Calculated properties

With r2SCAN on HSE06 geometries, we obtain for Mg on Hf's site next to S on O's site in monoclinic HfO2 [P21/c] (charge +1, spin 1/2, on the O site with 3 Hf at a mean 2.08 Å, about C1 symmetry, nucleus: Hf with 7 O at 2.02 to 2.25 Å and 1 S at 3.15 Å, 3.15 Å from the atom with the most spin) (remark: this charge is never the stable one) a N↑ − N↓ in the atom's Voronoi cell of 0.003 electrons.